formula, space group, functional, result
Li2SiOS2, Cmc2_1, r2SCAN, nearest neighbours (Si–O) 1.65 Å; nearest neighbours (Si–S) 2.09 Å; nearest neighbours (Li–S) 2.48 Å
Ba3SrFe2O9, P-3m1, r2SCAN+U, "electrons per atom (filled shells, Ba 5p) 5.9; band centre from the valence band top (filled shells, Ba 5p) -10.55 eV; electrons per atom (filled shells, Fe 3d) 5.6; band centre from the valence band top (filled shells, Fe 3d) -5.53 eV; electrons per atom (filled shells, O 2p) 5.1; band centre from the valence band top (filled shells, O 2p) -2.03 eV"